First-principles data

According to RPBE ΔSCF on r²SCAN+rVV10 geometries, a surface Rh atom (bonded to 9 Rh, and to As of the adsorbate; 0.1 Å above the adsorbate-free surface's top heavy atom) beside intact adsorbed AsH3 on bare (111)-oriented rhodium surface (adsorbed at an areal density of 1.01/nm²) (remark: its lab check passed, but had no case like this; at best metastable, as a reacted form is lower) has a Rh 3d5/2 core-level binding energy relative to EF (calibrated against one experimental peak) of 307.16 eV and a Rh 3d5/2 BE shift from the substrate signal of -0.06 eV.